ZrZnGe2 [P4/nmm, #129] by r²SCAN => shear modulus μ 72 GPa, E-modulus 177 GPa
Tc5Co [Cmmm, #65] by r²SCAN => shear modulus μ 137 GPa, E-modulus 355 GPa
Ga2AlAsTe3 [P222_1, #17] by r²SCAN => shear modulus μ 26 GPa, E-modulus 64 GPa
Y2ZrN3 [C2/m, #12] by r²SCAN => shear modulus μ 147 GPa, E-modulus 354 GPa
tetradymite-type Bi2Te2Se [R-3m] by r2SCAN+rVV10 => shear modulus μ 18 GPa, E-modulus 46 GPa
ThIr3Si2 [P6/mmm, #191] by r2SCAN+rVV10 => shear modulus μ 127 GPa, E-modulus 324 GPa
In3Te4 [R-3m, #166] by r2SCAN+rVV10 => shear modulus μ 17 GPa, E-modulus 43 GPa
PaAl3 [P6_3/mmc, #194] by r²SCAN => shear modulus μ 54 GPa, E-modulus 137 GPa
CaTh31 [Pm-3m, #221] by GGA-PBEsol => shear modulus μ 43 GPa, E-modulus 104 GPa
Ca2GdO3 [P-3m1, #164] by r2SCAN+rVV10 => shear modulus μ 85 GPa, E-modulus 210 GPa
ZrVW [Imma, #74] by r2SCAN+rVV10 => shear modulus μ 51 GPa, E-modulus 141 GPa
Pd2Au3In3 [P4/mmm] by r2SCAN+rVV10 => shear modulus μ 20 GPa, E-modulus 58 GPa
Dy3SnSe2 [Immm, #71] by r2SCAN+rVV10 => shear modulus μ 47 GPa, E-modulus 116 GPa
HoInSn [Cmcm, #63] by r2SCAN+rVV10 => shear modulus μ 39 GPa, E-modulus 97 GPa
YPd5Sn [P4/mmm, #123] by r2SCAN+rVV10 => shear modulus μ 50 GPa, E-modulus 134 GPa
YCoC2 [Amm2, #38] by r²SCAN => shear modulus μ 103 GPa, E-modulus 258 GPa